Calculated properties

LDA gives Ba₃CdF₈ (space group No. 221) (remark: doubtful: the cell and its end members may not have kept one structure) an energy of mixing from CdF2 and BaF2 in the Fm-3m structure of 54.35 meV/atom.